DFT results

Q: What does TASK give for substitutional gallium (Ga_Al) near the interface in an amorphous Al₂O₃-on-InGa₃Zn₂O₈ stack, both layers amorphous (0.3 Å from interface 2 in a-Al₂O₃, coordinated by 4 O) (remark: one site in one model; one charge is only metastable; the glass itself may hold the carrier; involves a charge at which the stack's own anions bond to each other; the same calculation in HSE06 missed its lab check)?
A: The ε(+2/+1) − E_VBM, a-InGa₃Zn₂O₈ is 0.00 eV and the ε(+2/0) − E_VBM, a-InGa₃Zn₂O₈ is -0.07 eV.

Task: estimate the DFT-HSE06 result for substitutional zinc (Zn_Hf) near the interface in an amorphous HfO₂-on-InGa₃Zn₂O₈ stack, both layers amorphous (0.1 Å from interface 1 in a-InGa₃Zn₂O₈, coordinated by 6 O) (remark: one site in one model; the glass itself may hold the carrier; includes a wider rearrangement of the stack; involves a charge at which the stack's own anions bond to each other; not converged with the cell's size; this method missed its lab check).
Answer: ε(+2/+1) − E_VBM, a-InGa₃Zn₂O₈ 0.29 eV, trap depth below the conduction band of amorphous InGa₃Zn₂O₈, +2/+1 transition 2.57 eV, ε(+2/+1) − E_VBM, a-HfO₂ -0.27 eV and trap depth below the conduction band of amorphous HfO₂, +2/+1 transition 5.82 eV